DFT results

Calculations on the reaction SiH* → H* + Si* on Si-terminated NbSi2(10-12) with rev-vdW-DF2 (remark: this method missed its lab check) yield an E$_{TS}$ − E$_{IS}$, with the adsorbed reactant as initial state of 0.75 eV.
Calculations on interstitially incorporated Cu in amorphous Ru$_{50}$Zr$_{50}$ (relaxed from the largest voids, site-averaged) with RPBE on r2SCAN geometries (remark: not checked against measurements; a learned potential made the glass) yield an E$_{sol}$ (ref. bulk Cu) of 0.11 eV and a solution energy at the transition state of the lowest-barrier hop (bulk Cu reference) of 0.74 eV.